r²SCAN ΔSCF on r²SCAN+rVV10 geometries predicts that a surface W atom (bonded to 10 W, and to Cl of the adsorbate; 0.1 Å above the adsorbate-free surface's top heavy atom; one of 4 alike) beside intact adsorbed TaCl5 on clean (110) surface of tungsten (coverage 0.88 × 10¹⁴ cm⁻²) (remark: its lab check passed, but had no case like this; partly dissociated, with a bond stretched by over 18%; at best metastable, as a reacted form is lower) has a binding energy of the W 4f7/2 photoemission line (zero at the Fermi level, calibrated using one measured line) of 31.28 eV, a W 4f7/2 chemical shift referenced to the substrate's own W 4f7/2 line of -0.12 eV, a W 4f7/2 XPS shift due to initial-state effects, measured from the substrate's own peak of 0.03 eV and a W 4f7/2 XPS shift due to final-state effects, measured from the substrate's own peak of -0.15 eV.